First-principles data

Compound & Case & Functional & Remark & net growth per cycle (GPC) of Pt at 200 °C [atoms/nm²] & net growth per cycle (GPC) of Si at 200 °C [atoms/nm²] \\
\hline
thermal ALD of PtSi on Si-terminated PtSi(011) (axes b < a < c) from Pt(PF3)4, then SiH3N(CH3)2 & doses: 10 Pa for 2 s then 100 Pa for 10 s, with 5 s purges & a mean-field microkinetic model on rev-vdW-DF2 (worse than guessing on published processes) & this model missed its lab check; growth from the precursor alone may be false; saturation is unsure, as dense layers rebuild the surface; no growth of PtSi, with solid SiC favoured; that may be false, as this functional puts deposition too far uphill & 0.00 & 0.00 \\